First-principles data

Calculations on the (100) surface of Zn3SSeTe in Imm2 (8.1 Å film) with r2SCAN+D3(BJ) yield an ionization energy of 5.5 eV.
Calculations on a sheet of AuHS in Aem2 (thickness of 2 layers) with r2SCAN+D3(BJ) yield an ionization energy of 4.7 eV.
Calculations on the (11-20) surface of Cd<sub>2</sub>In<sub>2</sub>O<sub>5</sub> in R3m (slab thickness = 3.5 Å) with HSE06 hybrid DFT yield an ionization energy of 6.6 eV.
Calculations on the (001) surface of Se<sub>4</sub>Sr<sub>5</sub>Te in I4/m (slab thickness = 9.4 Å) with r2SCAN meta-GGA yield an ionization energy of 4.7 eV.
Calculations on the (010) surface of BiO<sub>6</sub>ScSr<sub>2</sub> in P2<sub>1</sub>/c (slab thickness = 11.6 Å) with SCAN+rVV10 yield an ionization energy of 6.2 eV.
Calculations on a sheet of Se<sub>4</sub>SnZr in Cmc2<sub>1</sub> (1 layer thick) with MS-PBEl yield an ionization energy of 5.0 eV.
With DFT-LDA, we obtain for the (110) surface of CaO<sub>2</sub>Sr in P4/mmm (slab thickness = 12.4 Å) an ionization energy of 3.5 eV.
Calculations on a (100) film of HgSe<sub>2</sub>Zn (thickness ≈ 11 Å, indexed as {10-10} in the underlying hexagonal cell) with HSE06 hybrid DFT yield an ionization energy of 6.0 eV.
Calculations on the (100) surface of AuCs<sub>2</sub>CuI<sub>6</sub> in I4/mmm (slab thickness = 12.1 Å) with r2SCAN meta-GGA yield an ionization energy of 5.7 eV.
With rVV10, we obtain for a sheet of Ti2Pt3S5Se5 in Cm (2 layers) (remark: doubtful) an ionization energy of 5.9 eV.
With GGA-PBEsol, we obtain for a sheet of InAlCl6 an ionization energy of 7.9 eV.
With HSE06 hybrid DFT, we obtain for the (10-11) surface of hexagonal lanthana (slab thickness = 11.8 Å) an ionization energy of 2.8 eV.